First-principles data

DFT-HSE06 run on monoclinic HfO2 [P21/c], Nb on Hf's site next to a vacancy of O, charge -1, spin 1, on the O site with 4 Hf at a mean 2.20 Å, about C1 symmetry, nucleus: O with 3 Hf at 2.14 to 2.17 Å and 1 Nb at 2.24 Å, 2.24 Å from the atom with the most spin finished: a_iso(¹⁷O) = 0.96 MHz, axial component of the ¹⁷O hyperfine tensor, (A∥ − A_iso)/2 = 1.88 MHz, ∫(ρ↑ − ρ↓) dV over the atom's Voronoi cell = 0.064 electrons, p-projected spin magnetization within the atom's PAW sphere = 0.009 electrons